Formula & Space group & Functional & Remark & Result \\
\hline
Pb3I2Cl4 & P-3m1 & r2SCAN meta-GGA & - & optical dielectric constant 4.70 \\
CaZnGa & Imm2, No. 44 & r2SCAN meta-GGA & - & total solar absorptance of a smooth, flat surface 42 %; plasmonic quality factor −ε1/ε2 at 633 nm 0.00; reflectivity R(λ = 633 nm) 58 %; daylight transmittance at a film thickness of 10 nm 18 % \\
Ca4AsCl5 & P-3m1, No. 164 & r²SCAN with independent particles and HSE06's gap, at long wavelengths & - & long-wavelength birefringence in the independent-particle approximation 0.008; independent-particle refractive index in the long-wavelength limit 1.88 \\
LiLaO(OH)2 & P2_1, No. 4 & HSE06 hybrid DFT & without LO-TO splitting & ω_max(Γ) 3795 cm⁻¹ \\
Ga6P5SCl & Pmn2_1, No. 31 & r²SCAN+D4 & - & V/N 21.1 Å3/atom \\
cubic potassium hexachlorotellurate & - & HSE06 hybrid DFT & - & calculated minimum direct band gap 3.42 eV \\
ZnBrCl & Pna21 & r2SCAN meta-GGA & - & magnetic moment 0.00 μB/atom \\
Y4O5Cl2 & R-3m, No. 166 & r²SCAN+D4 & - & lowest zone-center optical phonon frequency 53 cm⁻¹; top of the phonon spectrum at Γ with the LO–TO correction applied 587 cm⁻¹; lowest principal value of static εr 6.49 \\